Q: What does HSE06 + SOC give for In0.25Al0.75As0.9375P0.0625/Al0.0625Ga0.9375As on GaAs0.9375Sb0.0625(001)?
A: The conduction band discontinuity ΔE_c (positive if higher in the second layer) is -0.185 eV, the valence band discontinuity ΔE_v (positive if higher in the first layer) is -0.357 eV, the computed band gap E_g of the first layer is 1.852 eV and the computed band gap E_g of the second layer is 1.310 eV.

Task: estimate the r2SCAN+rVV10 result for orthorhombic BaTiO3(010) deposited on cubic ZrO2(110).
Answer: work of separation 1.84 J/m², shortest interatomic distance across the interface 1.93 Å and interface dipole potential 0.08 eV

Task: estimate the r2SCAN+rVV10 result for Pt3Sn(111) on a V-terminated VB2(0001) (aluminium diboride type) substrate.
Answer: work of separation 4.57 J/m², equilibrium contact angle 0 deg and interfacial separation 2.23 Å

Q: What does r²SCAN give for ScSi(010)/Si(001) contact with Al dopant atoms on interfacial Si sites (1.69×10¹⁴ per cm²) (remark: a nearly equal site gives another shift; a lone dopant may differ; an idealized interface; this method failed its lab check)?
A: The E(Si site, interior of Si) − E(main interface site) is 1.08 eV, the relative energy (Si site in the 7th atomic layer of Si vs. main interface site) is 0.80 eV, the dopant energy on the Si lattice site in the third Si atomic layer from the interface, relative to the primary interface site is 0.03 eV, the ΔE (substituting for Si in Si atomic layer 2, relative to the main interface site) is 0.00 eV, the relative energy E_rel on a lattice site in the 1st atomic plane of Si (main interface site taken as zero) is 0.84 eV and the site energy for Si-site substitution in the third atomic plane of ScSi (referenced to the main interfacial site) is 0.91 eV.

Task: estimate the r2SCAN with HSE06 band edges result for crystalline Zr3TaC4 on amorphous HfO2 with 4.5 O/nm² between them (remark: a learned potential made the glass; doubtful).
Answer: hole barrier height 4.392 eV

Task: estimate the r2SCAN+rVV10 with HSE06 band edges result for Pm-3m AuZn(100) on P4/nmm BaHCl(001) (remark: this method failed a lab check: a barrier's change between two metals on one substrate).
Answer: electron barrier height 1.14 eV and hole barrier height 3.29 eV

Q: What does r2SCAN+rVV10 give for Mo(110) on a PtSi(111) (MnP type) substrate (remark: this method failed its lab check)?
A: The work of separation is 4.05 J/m², the work of adhesion W_ad (at most 2γ_metal) is 4.05 J/m² and the equilibrium contact angle is 78 deg.

Q: What does r2SCAN+rVV10 with HSE06 band edges give for an α-Pt2Si(112)/orthorhombic Ca2SnO4(101) stack (remark: this method failed a lab check: a barrier's change between two metals on one substrate)?
A: The electron barrier height is 1.45 eV and the hole barrier height is 3.02 eV.